Computed values

trigonal CoRu₂ (space group P3̄m1, trigonal)
functional: DFT-LDA
E_f: 0.18 eV/atom

trigonal AuBi₂Cu₃Sn₂ (space group P3m1, trigonal)
functional: r2SCAN meta-GGA
E_f: 0.04 eV/atom

orthorhombic Au₃Sn (space group Cmcm, orthorhombic)
functional: PET-OMat-S (machine-learned potential)
remark: doubtful: it relaxed to a cell whose proportions differ from the given one's by over 8%
E_f: -0.07 eV/atom

monoclinic CuMgSTe (space group Cc, monoclinic)
functional: DFT-LDA
remark: doubtful: it includes the strain energy of another functional's geometry
E_f: -0.57 eV/atom

hexagonal Fe₃Mn (space group P6₃/mmc, hexagonal)
functional: SevenNet-0 (machine-learned potential)
E_f: 0.02 eV/atom

Tl4In3GaC6 (space group Pm)
functional: OFR2
remark: doubtful: it includes the strain energy of another functional's geometry
E_f: 1.11 eV/atom

tetragonal In₃PdSc₄ (space group P4/mmm, tetragonal)
functional: HSE06 hybrid DFT
E_f: -0.65 eV/atom

tetragonal Cd₂LaMg₂Sr₃ (space group I4mm, tetragonal)
functional: OFR2
remark: doubtful: it includes the strain energy of another functional's geometry
E_f: -0.18 eV/atom

tetragonal CoSi₂Ti₂ (space group P4/mbm, tetragonal)
functional: HSE06 hybrid DFT
remark: doubtful: it includes the strain energy of another functional's geometry
E_f: -0.69 eV/atom

orthorhombic AuPt₄Zn₃ (space group Fmm2, orthorhombic)
functional: PET-OMAD-S (machine-learned potential)
E_f: -0.30 eV/atom

monoclinic PSbSnZn (space group Cc, monoclinic)
functional: PET-OMat-S (machine-learned potential)
E_f: -0.11 eV/atom

monoclinic Al₈Ca₃Cu₂Pt₂Sr (space group Cm, monoclinic)
functional: HSE06 hybrid DFT
E_f: -0.62 eV/atom

orthorhombic HfO₈Sr₄Ti (space group Cmmm, orthorhombic)
functional: SevenNet-0 (machine-learned potential)
E_f: -3.15 eV/atom

tetragonal MnV₄W₃ (space group P4/mmm, tetragonal)
functional: DFT-LDA
remark: doubtful: it includes the strain energy of another functional's geometry
E_f: -0.10 eV/atom

rhombohedral Se₂Ta (space group R3̄m, rhombohedral)
functional: r2SCAN+D3(BJ)
E_f: -0.90 eV/atom

tetragonal HI₂Rb (space group I4/mcm, tetragonal)
functional: vdW-DF-cx
E_f: -1.18 eV/atom

rhombohedral Nb₂O₈Pb₃ (space group R3̄m, rhombohedral)
functional: DFT (PBEsol)
E_f: -1.98 eV/atom

tetragonal Ag₂AsSe₄Zn (space group I4̄, tetragonal)
functional: HSE06 hybrid DFT
remark: doubtful: it includes the strain energy of another functional's geometry
E_f: -0.24 eV/atom

orthorhombic MgPb₂Se₅Sn₂ (space group Imm2, orthorhombic)
functional: PET-OMat-S (machine-learned potential)
E_f: -0.62 eV/atom

tetragonal Co₂MoPt (space group I4̄m2, tetragonal)
functional: MACE-MPA-0 (machine-learned potential)
E_f: -0.10 eV/atom

tetragonal AgGa₂Rh₂ (space group P4/mbm, tetragonal)
functional: DFT (PBEsol)
E_f: -0.46 eV/atom

orthorhombic Cu₇RuV (space group Imm2, orthorhombic)
functional: MACE-MPA-0 (machine-learned potential)
E_f: 0.11 eV/atom

trigonal As₅Ba₆H₆Mg₆P (space group P31m, trigonal)
functional: r2SCAN meta-GGA
E_f: -0.99 eV/atom

orthorhombic Ag₃Cu₃Pt (space group Cmcm, orthorhombic)
functional: MACE-MPA-0 (machine-learned potential)
E_f: -0.02 eV/atom